First-principles data

r2SCAN predicts that a Mg interstitial defect (Mg_i) in ordered Hf0.5Zr0.5O2 (P21) (alloy with an ordered atomic arrangement) has a d_min(Mg–O), q = +1 of 1.90 Å and a d_min(Mg–O), q = 0 of 1.88 Å.
HSE06 predicts that Mg at the Hf position (Mg_Hf) in monoclinic HfO2 (remark: this charge state isn't settled) has a d_min(Mg–O), q = -2 of 2.03 Å and an off-center displacement of Mg (charge state -2) of 0.09 Å.
DD-RSH-CAM gives Mg at the Si position (Mg_Si) in sinoite (N2OSi2) (remark: this charge state isn't settled) a d_min(Mg–O), q = -1 of 1.80 Å, an off-center displacement of Mg (charge state -1) of 0.27 Å, a d_min(Mg–O), q = -2 of 1.82 Å and an off-center displacement of Mg (charge state -2) of 0.15 Å.